[transition-state theory on ωB97M-V//r2SCAN+rVV10] amorphous Ta2O5 film surface with an areal OH density of 4.7/nm², reaction O-H* + Ru(EtCp)(dmpd) → O-Ru(EtCp)* + Hdmpd (Ru(EtCp)(dmpd) = (2,4-dimethylpentadienyl)(ethylcyclopentadienyl)ruthenium), cell footprint 1.27 nm², gas pressure set to 10 Pa (remark: not checked against measurements; one patch of a glass that a learned potential made; the slab has a lower form): log10 k_des (k_des in s⁻¹) for the gaseous product at 250 °C = 3.1
[transition-state theory on ωB97M-V//r2SCAN+rVV10] amorphous SiO2 film surface with an areal OH density of 4.1/nm², reaction O-H* + Ru(EtCp)2 → O-Ru(EtCp)* + EtCpH (Ru(EtCp)2 = bis(ethylcyclopentadienyl)ruthenium) at a full inhibitor layer of pivalic acid (bound by tBuCOOH + OH* → C5H9O2* + H2O; 2.8 per nm²), less one molecule per cell,, cell footprint 1.45 nm², gas pressure set to 10 Pa (remark: not checked against measurements; one patch of a glass that a learned potential made; the separated products may be too high; the slab has a lower form; with estimated vibrations): log10 k_des (k_des in s⁻¹) for the gaseous product at 250 °C = 10.0
[transition-state theory on r2SCAN+rVV10] amorphous HfO2 film surface with an areal OH density of 6.7/nm², reaction C7H8N* + H* → toluidine at a full inhibitor layer of p-toluidine (bound by toluidine + OH* → C7H8N* + H2O; 4.2 per nm²), surface cell area 1.19 nm² (remark: this method missed its lab check on layers' densities and losses; one patch of a glass that a learned potential made): log10 k_des (k_des in s⁻¹) for the gaseous product at 250 °C = 8.4
[transition-state theory on r2SCAN+rVV10] bare W(110), reaction C2H5S* + H2O → EtSH + OH* at a full inhibitor layer of ethanethiol (bound by EtSH → C2H5S* + ½ H2; 6.1 per nm²), 1.48 nm² cell, gas at 10 Pa (remark: this method missed its lab check on layers' densities and losses): log10 k_des (k_des in s⁻¹) for the gaseous product at 250 °C = 5.9, log10 of the reactive uptake coefficient at 250 °C = -12.8